Ba- and W-codoped o-HfO₂ (Pca2₁), Ba at 3.12% and W at 3.12% of the cation sublattice, all stresses relaxed to zero, one SQS model Hf₃₀BaWO₆₄, homogeneous (not domain-wall) switching with polar and spacer layers swapped | r2SCAN (remark: the same calculation in r2SCAN+rVV10 missed its lab check; real films switch at far lower fields) | intrinsic coercive field from the path's steepest slope (forward): 15.1 MV/cm | intrinsic coercive field from the path's steepest slope (backward): 8.8 MV/cm
polar orthorhombic (Pca21) Hf₀.₅Zr₀.₅O₂ with Pr on 6.25% of the cation sites and compensating vacancies on 1.56% of the O sites, stress-free, one Hf₁₅Zr₁₅Pr₂O₆₃ SQS, homogeneous ferroelectric reversal, oxygen shifting across the cation planes via the Pbcm phase | PBEsol (remark: the same calculation in r2SCAN+rVV10 missed its lab check; real films switch at far lower fields) | intrinsic coercive field from the path's steepest slope (forward): 16.8 MV/cm | intrinsic coercive field from the path's steepest slope (backward): 16.3 MV/cm
polar orthorhombic (Pca21) Hf0.25Zr0.75O2 with Sr on 3.12% of the cation sites and compensating vacancies on 1.56% of the O sites, stress-free, one quasi-random Zr24Hf7SrO63 cell, uniform polarization reversal through the tetragonal structure | PBEsol (remark: the same calculation in r2SCAN+rVV10 missed its lab check; real films switch at far lower fields) | intrinsic coercive field from the path's steepest slope (forward): 9.3 MV/cm | intrinsic coercive field from the path's steepest slope (backward): 6.1 MV/cm
wurtzite Al0.75Sc0.25N with Ca on 4.17% of the cation sites and Si on 4.17% of the cation sites, stress-free, one quasi-random Al32Sc12Si2Ca2N48 cell, uniform polarization reversal through the layered hexagonal structure | r2SCAN (remark: the same calculation in r2SCAN+rVV10 missed its lab check; real films switch at far lower fields) | intrinsic coercive field from the path's steepest slope (forward): 20.7 MV/cm | intrinsic coercive field from the path's steepest slope (backward): 18.3 MV/cm